Computed values

Within r2SCAN, La$_{3}$IrAl$_{3}$Si$_{2}$(11$\bar{2}$0) surface (space group P$\bar{6}$2m) (outermost layer Al, subsurface 2 La) is found to have a work function of 2.4 eV. Antisite fluorine on the oxygen sublattice in BiB$_{2}$O$_{4}$F (space group P3$_{2}$) (site 3a at 0.15 0.59 0.31) was studied in DD-RSH-CAM (remark: further charges may be stable), where its transition level above valence band (+1/-1) equals 5.09 eV and its transition level below conduction band (+1/-1) equals 2.31 eV. The (110) surface of La3MgO (space group Pm-3m) (ending in half a plane of La over LaMgO) was studied in r2SCAN+rVV10, where its outer atoms move out from slab middle (La) equals -0.10 Å. A neutral scandium vacancy in Sc$_{2}$Ni$_{2}$In (space group P4/mbm) (Sc-rich) was studied in r2SCAN (remark: ends as Ni on Sc's site beside a vacancy of Ni), where its defect formation energy equals 2.8 eV.